Calculated properties

chlorine-covered silicon (001)-2×1 surface with its in-plane lattice parameter changed by +1.5%, reaction Sn (second layer) + Si (top layer) → Sn (top layer) + Si (second layer) (direct exchange between the top two layers; the two bonded atoms swap places directly, with no adatom or vacancy to help), cell cross-section 2.44 nm² parallel to the surface; r2SCAN+rVV10 (remark: not checked against measurements); energy barrier 3.35 eV; reverse activation barrier E<sub>a</sub>(rev) 3.29 eV
Cu adatom on free-standing monolayer h-BN; HSE; ground-state charge for electron chemical potential at midgap 0.00 e; upper limit of the stable charge-state range 1 e; most negative stable charge state -1 e
hydroxylated (-111) face of monoclinic-phase HfO<sub>2</sub> bearing 2.3 terminal and 2.3 bridging OH groups per square nanometer, C atom (bonded to 3 H and N; one of 10 alike) of intact adsorbed Ta(NMe2)5, coverage 0.76 × 10¹⁴ cm⁻²; PBEsol ΔSCF on r2SCAN+rVV10 geometries (remark: its lab check passed, but had no case like this; at best metastable, as a reacted form is lower); C 1s core-electron binding energy (CEBE) from the adsorbate-free substrate's vacuum level on a scale anchored to one measured line 290.23 eV
gas-phase protolysis Ru(C2H5)Cp(CO)2 + HI → RuCpI(CO)2 + C2H6; ωB97X-D3(BJ); r(Ru–I) for the bond formed in the first product 2.65 Å; Mayer bond order of the new Ru-I bond in the first product 0.92; q<sub>Hirshfeld</sub>(Ru) in product 1 0.29 e; r_H–C (new bond in product 2) 1.10 Å; second-product Mayer bond order for the newly created H–C bond 0.98
alpha-quartz silica in P3<sub>2</sub>21, trigonal, phosphorus–tin defect pair (PSi–SnSi), net charge +1 e; r²SCAN; Bader partial charge q on one silicon atom lying 4.6 Å from the defect center 3.22 e; Bader partial charge q on one oxygen atom lying 5.0 Å from the defect center -1.62 e
gaseous InHEt⁺, singlet, cation of: ethylhydridoindium; ωB97X-D3(BJ); In–H interatomic distance (central atom to ligand) 1.669 Å; In–C interatomic distance (central atom to ligand) 2.095 Å; angle subtended at In by C and H 179 deg
InGaZnO<sub>4</sub> quenched into the amorphous state at 270 K ps⁻¹, O atom (neighbours Zn at 1.96 Å (which has 2 O), Zn at 1.97 Å (4 O), In at 2.16 Å (6 O), In at 2.23 Å (5 O); 3.18 Å from the defect) at interstitial H (charge -1; as H on metal; nearest metals Zn at 1.6 Å, Ga at 2.4 Å, Ga at 2.6 Å, Zn at 3.3 Å and Zn at 3.4 Å); LAK on r2SCAN geometries (remark: such values missed their lab check; a learned potential made the glass; usually not the lowest form at this charge; includes a lasting rearrangement of the glass); ¹⁷O quadrupole coupling C_Q (eQV_zz/h) 1.66 MHz; electric-field-gradient (EFG) asymmetry η 0.35
reaction H2* → 2 H* on Si-terminated tetragonal MoSi2(112) precovered with 16.9 Si per nm², 1.24 nm² of surface per periodic cell; optB88-vdW//rev-vdW-DF2 (remark: not checked against measurements; the surface itself rearranges; the layer rearranges into a lower form than its reference; the layer has a lower arrangement that the search missed); ΔE<sub>r</sub> (each adsorbed species calculated separately) -1.37 eV
zinc blende Ge<sub>0.5</sub>Si<sub>0.5</sub> in F-43m, cubic, palladium incorporated on the germanium sublattice (PdGe), under the most favourable growth conditions for the dopant, Δμ_Pd = -1.02 eV and Δμ_Ge = 0 eV relative to the elemental phases; r2SCAN with HSE06 band edges (remark: not checked against measurements); energy of formation for net charge 0 with the electron chemical potential at the VBM 2.01 eV; energy of formation for net charge -1 with the electron chemical potential at the VBM 2.71 eV; energy of formation for net charge -2 with the electron chemical potential at the VBM 3.79 eV; defect formation energy at mid-gap 2.01 eV
rhodium in Fm-3m, cubic, interstitial hydrogen atom (H<sub>i</sub>), H absorbed from H<sub>2</sub> gas into its preferred site, coordinated to 6 Rh; r²SCAN; energy of solution ΔE<sub>sol</sub> (ZPE not included) 0.27 eV; E<sub>sol</sub> (with ZPE) 0.25 eV
gaseous SeH(iPr), name: hydrido(isopropyl)selenium; B2GP-PLYP-D3(BJ)//ωB97X-D3(BJ) (remark: not checked against measurements); adiabatic ionization potential 8.58 eV
anatase TiO<sub>2</sub> co-doped with 1 Sr substituting for Ti and 2 interstitial H per 8 formula units, stress-free P2 cell, most stable atomic arrangement found, axes from the ideal anatase lattice (a ≤ b), evaluated for a single domain at 0 K with strain clamped; LDA (remark: the same calculation in r2SCAN+rVV10 missed its lab check); lowest principal static k-value 22.4; middle eigenvalue of ε<sub>static</sub> 31.3; maximum principal static relative permittivity 36.5
aluminum–zinc neutral-atom pair in isolation, μ < 0 if Zn is δ−, lowest-energy electronic solution found; scalar-relativistic r2SCAN; μ(R = 0.5 Å) 1.66 D; μ(R = 0.6 Å) 2.24 D; μ(R = 0.7 Å) 0.41 D; μ(R = 0.8 Å) -0.13 D; μ(R = 0.9 Å) -0.21 D; μ(R = 1 Å) -0.23 D
β-ZrF4(100), ligand transfer F* + AlCl(CH3)2 → Cl* + AlF(CH3)2, which hands Cl to a top Zr atom (originally bonded to 6 F), 1.54 nm² cell; r2SCAN+rVV10; Cl-Zr separation at the saddle point (bond formed in the reaction) 2.45 Å; Al-F separation at the saddle point (bond formed in the reaction) 1.81 Å; aluminum-chlorine distance in the transition-state geometry, for the bond that breaks 2.70 Å; fluorine-zirconium distance in the transition-state geometry, for the bond that breaks 2.14 Å; ω<sub>imag</sub> at the TS, lower bound on its absolute value 116 cm-1
shorted FeCAP made of (001)-oriented Pca21 ZrO<sub>2</sub> and Ta(110) electrodes, single-domain ferroelectric 8 cation planes thick, misfit taken up by straining bcc Ta, abrupt interfaces, taking P = 0 for cubic fluorite; RPBE on r2SCAN+rVV10 geometries (remark: the same calculation in r2SCAN+rVV10 missed its lab check; includes any change in the interface's bonding); n-type SBH difference between polarization states (away from minus toward the electrode) -0.19 eV
gas-phase reaction WCl3(NH2)3 → WCl2(NH2)3 + Cl; a collision-limit estimate on r2SCAN-D4//PBE0-D3(BJ) (remark: not checked against measurements); upper-limit estimate of log10(k<sub>∞</sub> / s⁻¹) at T = 200 °C -10.7; upper-limit estimate of log10(k<sub>∞</sub> / s⁻¹) at T = 300 °C -5.8; upper-limit estimate of log10(k<sub>∞</sub> / s⁻¹) at T = 400 °C -2.4